First-principles data

(-111) facet of monoclinic HfO2, bare before replacement of O by 2 F at 3.1 nm⁻², recoil ejection of HfF from the surface, kick away from the surface along its normal, on HfF as a whole incl. bridging ligands, 4 Hf-O, 2 Hf-F and 1 F-Hf anchoring bonds, Hf 1.78 Å below the topmost atom, 1.31 nm² cell, 0 K by r2SCAN molecular dynamics (remark: not checked against measurements; may be off, as the trajectory didn't conserve energy well) => outward kinetic energy left to the HfF2O once it has escaped (estimated after a recoil of 16.55 eV) 0.29 eV